DFT results

(0001)-oriented GaN with NH2 (θ = 0.75) and NH3 (θ = 0.25) on separate top Ga atoms, after Cl-for-NH2 substitution at an areal density of 8.6 × 10¹⁴ cm⁻², periodic surface cell, 1.05 nm² in area / r²SCAN+rVV10 (remark: the polar slab has an unscreened field) / avg. Bader partial charge, added Cl on 1 Ga -0.61 e / mean Cl-Ga bond length for added Cl bonded to 1 Ga 2.179 angstrom
Si(111) terminated with 1 ML F (one per top Si atom) and carrying an extra 6.9 F/nm², periodic surface cell, 1.15 nm² in area / r²SCAN+rVV10 (remark: a rebuilt layer, which a real surface needn't reach) / avg. Bader partial charge, added F on 1 Si -0.87 e / mean F-Si bond length for added F bonded to 1 Si 1.597 angstrom